First-principles data

compound	symmetry	system	method	remark	result
NdTaO₄ (neodymium tantalate)	P2₁/c, no. 14	-	DD-r²SCANH	4f levels left out	difference between the lowest direct and fundamental band gaps (E_dir − Eg) in DD-r2SCANH 0.13 eV
Cu₂TiSi₄O₁₂	C2/m, no. 12	-	r²SCAN+U+rVV10	-	modulus of rigidity (G) 28 GPa; Young's modulus 73 GPa
Al₂TiO₅ (aluminum titanate)	P2/m, no. 10	temperature: 1300, phases: crystal	r2SCAN	-	mean atomic volume of the crystalline phase from first-principles MD at 1300 K 10.60 Å3/atom
ZnThN₂	R3̄m, no. 166	-	r²SCAN+rVV10	-	bulk modulus K 153 GPa
Pr₃Ru₂Cu	Pnma, no. 62	non-spin-polarized	r2SCAN	-	theoretical density 8.26 g cm⁻³; D(EF) 0.466 per eV per atom
CuSc₃O₆	Ibca, no. 73	-	r2SCAN	-	E_f -2.95 eV/atom
Zr₂Cu₂GeSi	I4mm, no. 107	-	r2SCAN	-	E_f -0.67 eV/atom
Ir₃Ga	P6₃/mmc, no. 194	-	r2SCAN	-	theoretical density 18.85 g cm⁻³; ΔE vs. competing phases 163 meV atom⁻¹; cohesive energy 6.11 eV/atom; D(EF) 0.64 per eV per atom